Task: estimate the LDA + Kubo-Greenwood on PBEsol geometries result for Ni<sub>54</sub>Al<sub>36</sub>N<sub>10</sub> in the amorphous state (melt-quenched, begun with parallel moments, atoms at rest) (remark: the same calculation in PBEsol missed its lab check on glasses; a learned potential made the glass).
Answer: single-channel residual resistivity for spin along the starting moments 290 μΩ·cm and spin-resolved residual resistivity, spin antiparallel to the initial moments 290 μΩ·cm

Q: What does PBEsol + Kubo-Greenwood give for random vacancies on the Si sublattice of Si1 Ti1 (Pnma) (12.0 per 100 lattice sites, or 24% of the Si sites, begun with parallel moments, atoms at rest, averaged over directions) (remark: may be somewhat high, as the method gives the perfect crystal a resistivity too; the host has few or slow carriers, so it may be off severalfold; the lattice partly rebuilt itself on relaxing; a cell changed shape, which a film might not allow; not fully relaxed; relaxed without spin)?
A: The residual resistivity ρ_↑ of the spin channel parallel to the initial magnetic moments is 360 μΩ·cm and the spin-down residual resistivity (spin antiparallel to the initial moments) is 360 μΩ·cm.

Q: What does PBEsol + Kubo-Greenwood give for Co<sub>50</sub>Ti<sub>50</sub> in the amorphous state (melt-quenched, begun with parallel moments, atoms at rest) (remark: this method missed its lab check on glasses; a learned potential made the glass)?
A: The single-channel residual resistivity for spin along the starting moments is 340 μΩ·cm and the spin-resolved residual resistivity, spin antiparallel to the initial moments is 340 μΩ·cm.

Q: What does r2SCAN + Kubo-Greenwood on PBEsol geometries give for Co<sub>50</sub>Mo<sub>50</sub> in the amorphous state (melt-quenched, begun with parallel moments, atoms at rest) (remark: the same calculation in PBEsol missed its lab check on glasses; this functional tends to overestimate metals' moments; a learned potential made the glass)?
A: The single-channel residual resistivity for spin along the starting moments is 220 μΩ·cm and the spin-resolved residual resistivity, spin antiparallel to the initial moments is 260 μΩ·cm.